DFT results

| formula | symmetry | case | theory | result |
|---|---|---|---|---|
| A15 Ta3Au | Pm-3n | Na substituting for Au, 1 in 8 | r2SCAN+SOC | density of states within about 0.4 eV of the Fermi level 0.998 states/eV per atom |
| IrPdCuGa | F-43m | (110) face, film 8.4 angstroms in thickness | HSE06 hybrid DFT | density of states within about 0.2 eV of the Fermi level 0.320 states/eV per atom |